hexagonal Ca3BSbO3 (P6_3/mmc, No. 194) by PBEsol → energy of formation -2.42 eV per atom